wurtz-stannite Ag₂CdGeS₄ | r2SCAN | temperature coefficient of the band gap at 300 K -0.22 meV/K | ΔE_g(ZPR) -93 meV | band-gap renormalisation ΔE_g at T = 300 K -121 meV | change in band gap from 0 to 300 K -28 meV | average ion-clamped dielectric constant 6.30
zircon-type ScPO₄ | r2SCAN | electron-phonon contribution to the band gap temperature coefficient at 300 K (fixed lattice) -0.58 meV/K | explicit (electron-phonon) part of the zero-point shift of E_g -716 meV | phonon-induced band gap shift at 300 K (fixed lattice, including zero-point motion) -796 meV
Ag₂GaBS₄ (space group I4̄) | r2SCAN | electron-phonon contribution to the band gap temperature coefficient at 300 K (fixed lattice) -0.30 meV/K | explicit (electron-phonon) part of the zero-point shift of E_g -94 meV | phonon-induced band gap shift at 300 K (fixed lattice, including zero-point motion) -147 meV
Ca₅Al₂Sb₆ (space group Pbam) | r2SCAN | thermal expansion contribution to the band gap temperature coefficient at 300 K 0.03 meV/K | thermal-expansion term of the zero-point band-gap renormalisation 5 meV | thermal expansion contribution to the band gap renormalization at 300 K (including zero-point expansion) 13 meV
RhSbSe (space group P2₁3) | r2SCAN | temperature coefficient of the band gap at 300 K -0.35 meV/K | ΔE_g(ZPR) -53 meV | band-gap renormalisation ΔE_g at T = 300 K -127 meV | change in band gap from 0 to 300 K -74 meV | average ion-clamped dielectric constant 19.70
Ga₃AlO₆ (space group P1̄) | r2SCAN | thermal expansion contribution to the band gap temperature coefficient at 300 K -0.16 meV/K | thermal-expansion term of the zero-point band-gap renormalisation -70 meV | thermal expansion contribution to the band gap renormalization at 300 K (including zero-point expansion) -93 meV
rhombohedral BiAlO₃ | r2SCAN | temperature coefficient of the band gap at 300 K -0.64 meV/K | ΔE_g(ZPR) -376 meV | band-gap renormalisation ΔE_g at T = 300 K -490 meV | change in band gap from 0 to 300 K -114 meV | average ion-clamped dielectric constant 5.40
Cu₂InGaS₄ (space group I4̄) | r2SCAN | temperature coefficient of the band gap at 300 K -0.25 meV/K | ΔE_g(ZPR) -79 meV | band-gap renormalisation ΔE_g at T = 300 K -118 meV | change in band gap from 0 to 300 K -39 meV | average ion-clamped dielectric constant 7.90
α-Al₂O₃ | r2SCAN | thermal expansion contribution to the band gap temperature coefficient at 300 K -0.21 meV/K | thermal-expansion term of the zero-point band-gap renormalisation -119 meV | thermal expansion contribution to the band gap renormalization at 300 K (including zero-point expansion) -146 meV
luzonite-type InGa₃P₄ | r2SCAN | electron-phonon contribution to the band gap temperature coefficient at 300 K (fixed lattice) -0.30 meV/K | explicit (electron-phonon) part of the zero-point shift of E_g -59 meV | phonon-induced band gap shift at 300 K (fixed lattice, including zero-point motion) -120 meV
trechmannite AgAsS₂ | r2SCAN | electron-phonon contribution to the band gap temperature coefficient at 300 K (fixed lattice) -0.75 meV/K | explicit (electron-phonon) part of the zero-point shift of E_g -165 meV | phonon-induced band gap shift at 300 K (fixed lattice, including zero-point motion) -323 meV
Ba₄Te₂SeS (space group P2/m) | r2SCAN | temperature coefficient of the band gap at 300 K -0.41 meV/K | ΔE_g(ZPR) -97 meV | band-gap renormalisation ΔE_g at T = 300 K -180 meV | change in band gap from 0 to 300 K -83 meV | average ion-clamped dielectric constant 5.10
Al₄Sb₃As (space group P4̄3m) | r2SCAN | temperature coefficient of the band gap at 300 K -0.35 meV/K | ΔE_g(ZPR) -58 meV | band-gap renormalisation ΔE_g at T = 300 K -132 meV | change in band gap from 0 to 300 K -74 meV | average ion-clamped dielectric constant 9.80
ferroelectric orthorhombic HfO₂ | r2SCAN | electron-phonon contribution to the band gap temperature coefficient at 300 K (fixed lattice) -0.71 meV/K | explicit (electron-phonon) part of the zero-point shift of E_g -511 meV | phonon-induced band gap shift at 300 K (fixed lattice, including zero-point motion) -624 meV
alpha-YSF (space group P4/nmm) | r2SCAN | electron-phonon contribution to the band gap temperature coefficient at 300 K (fixed lattice) -0.38 meV/K | explicit (electron-phonon) part of the zero-point shift of E_g -167 meV | phonon-induced band gap shift at 300 K (fixed lattice, including zero-point motion) -227 meV
In2Si2O7 (space group C2/m) | r2SCAN | thermal expansion contribution to the band gap temperature coefficient at 300 K -0.07 meV/K | thermal-expansion term of the zero-point band-gap renormalisation -55 meV | thermal expansion contribution to the band gap renormalization at 300 K (including zero-point expansion) -62 meV